1. CsIBr (C2/m), C2/m order with 100% unlike pairs: LDA electron band mass 3.85 mₑ
2. C6H4ClN3 (Fdd2): HSE06+D3(BJ) electron band mass 3.16 mₑ
3. TiGeO4 (Cm): optPBE-vdW (remark: doubtful) electron band mass 5.93 mₑ
4. MgCd2Zn3Te6 (P3m1): HSE06 electron band mass 0.12 mₑ
5. K₂CuAuI₆ (I4/mmm, #139): r²SCAN electron band mass 0.33 mₑ
6. K4Li2AlGaP4 (I222): PBEsol electron band mass 0.68 mₑ
7. cinnabar-type mercury selenide, [112̄0]–[11̄00] shear strain: +2.4%: r²SCAN+rVV10 electron band mass 0.62 mₑ; vs measured: unstrained HgSe (zinc blende, F-43m): electron mass 0.03 m_e
8. Ba4O2TeSe (Amm2): r²SCAN electron band mass 0.44 mₑ